Calculated properties

| Formula | Symmetry | Case | Functional | Result |
|---|---|---|---|---|
| InGa4P2As3 | Imm2, no. 44 | -4.5% equibiaxial strain in (001) | GGA-PBEsol | cell volume per atom 21.5 Å³/atom |
| SnSeO | P31, no. 144 | -1% equibiaxial strain in (0001) | MACE-MPA-0+D3(BJ) (machine-learned potential) | cell volume per atom 24.3 Å³/atom |
| Ta5In2C3 | R-3m, no. 166 | - | GGA-PBEsol | cell volume per atom 14.4 Å³/atom |
| Cr2Pd2AgAu3 | Fmmm, no. 69 | - | r²SCAN | B0 141 GPa |
| KCu4S3 | P4/mmm | - | HSE06 | N(E) within ~0.2 eV of EF 0.349 states/eV per atom |
| LuI3O9 | P21/c | on the lattice of EuI3O9 | CHGNet 0.3.0 (machine-learned potential) | Hill shear modulus 13.13 GPa; E_Hill 31.24 GPa; ν_VRH 0.189; polycrystalline longitudinal sound velocity 2.497 km s⁻¹; transverse acoustic velocity vT in polycrystalline form 1.546 km s⁻¹; Debye temperature from elastic constants 200.3 K |
| IrRh2Co2Cu3 | Fmmm, no. 69 | - | GGA-PBEsol | D_calc 12.03 g/cm^3; ⟨dNN⟩ 2.552 angstrom; lattice parameter a 7.064 angstrom; b-axis length 7.372 angstrom; lattice parameter c 7.491 angstrom; average distance from the Cu site to its 12 nearest neighbors 2.585 angstrom |
| Cr4PdAlS8 | F-43m | spins parallel | MVS | maximum site-projected spin moment 3.071 μB |